Computed values

## PdZr2S4 in P-3m1
r2SCAN+rVV10 results
net moment: 0.00 μB/atom

## CuScP2Se6 in P31c
r2SCAN meta-GGA results
net moment: 0.00 μB/atom

## Mn3ReO6 in P1
r2SCAN+U results
net moment: 0.00 μB/atom

## TiCuGe in Pnma
DFT (PBE) results
net moment: 0.00 μB/atom

## CuCrSnSe4 in Imma
r2SCAN+rVV10 results
net moment: 0.00 μB/atom

## Ba3Hf2O7 in Cmmm
HSE06+D3 results
net moment: 0.00 μB/atom

## TlAgS2 in Pna21
r2SCAN+rVV10 results
net moment: 0.00 μB/atom

## K2NaAlH6 in Fm-3m
DFT (PBE) results
net moment: 0.00 μB/atom

## RhAsP in P21/c
r2SCAN meta-GGA results
net moment: 0.00 μB/atom

## (SBr2)(POBr3) in P21/m
r2SCAN+D4 results
net moment: 0.00 μB/atom

## Na2Fe(CO3)2 in R-3
r2SCAN meta-GGA results
net moment: 0.00 μB/atom

## caesium chloride in P-6m2
r2SCAN+rVV10 results
net moment: 0.00 μB/atom

## Cs2FeCl4 in Pnma
r2SCAN+rVV10 results
remark: the magnetic order is undecided
net moment: 0.00 μB/atom

## Li2MnCl4 in Imma
r2SCAN+U results
net moment: 0.00 μB/atom

## Cs2NaGaF6 in Fm-3m
DFT (PBEsol) results
net moment: 0.00 μB/atom

## La8(CN2)11I2 in C2/m
r2SCAN+rVV10 results
net moment: 0.00 μB/atom